Within r²SCAN+rVV10, the band of the O-H stretch of OH bonded to Zr (the highest in wavenumber of 3 such; one mode per cell) at the reacting site before the step Zr-O-H* + Hf(NMe2)4 → Zr-O-Hf(NMe2)3* + HNMe2 (earlier: ZrCl4 binds at O-H and loses Cl as HCl, then H2O replaces the grafted group's Cl with OH, releasing HCl (three times)) on α-cristobalite SiO2(101) with 4.9 single silanols per nm² (1.6 nm² cell) (remark: such values missed their lab check in r2SCAN+rVV10) is found to have a harmonic wavenumber of 3917 cm-1, an anharmonic wavenumber (Morse estimate) of 3731 cm-1 and a harmonic wavenumber with D in place of H of 2856 cm-1.
The band of the Hf-Cl stretch of Cl bonded to Hf (mixed with the motion of the slab's own bonds; 2 modes per cell) at the reacting site after the step O-H* + HfCl4 → O-HfCl3* + HCl on OH-terminated Si(111) (one OH per surface Si atom) (1.2 nm² cell) was studied in r²SCAN+rVV10 (remark: an idealized termination; the product may have lower forms; less sure, as it couples to atoms that were held), where its harmonic wavenumber (intensity-weighted mean) equals 358 cm-1 and its harmonic wavenumber with D in place of H equals 353 cm-1.
C on Al's site next to C on Al's site in alpha-Al2O3 (R-3c) (charge -2, Ci symmetry, local vibrational mode: the 2nd highest of 5, shared by the defect's C and C) was studied in r²SCAN (remark: its lab check passed, but had no case like this), where its harmonic wavenumber equals 1471 cm-1 and its harmonic wavenumber (¹³C in place of ¹²C at both of the defect's C) equals 1439 cm-1.